* a-InGaZnO4, O atom (bonded to 2 In and 1 Ga; to 2 In, 1 Ga and 1 Zn without the defect; 3.15 Å from the defect) at an O vacancy (charge 0; the missing O was bonded to 2 Ga and 1 Zn; nearest metals Ga at 1.4 Å, Ga at 1.5 Å, Zn at 2.8 Å, In at 2.9 Å and In at 3.4 Å): r2SCAN (remark: such values missed their lab check; a learned potential made the glass; includes a lasting rearrangement of the glass) ¹⁷O quadrupolar coupling constant C_Q 5.25 MHz, quadrupolar asymmetry parameter ηQ 0.70